First-principles data

Crystal & Space group & Functional & Electron effective mass [m_e] \\
\hline
PtBr2ClI & C2/m & rVV10 & 0.58 \\
La3LuSe4F4 & Imm2 & GGA-PBEsol & 3.80 \\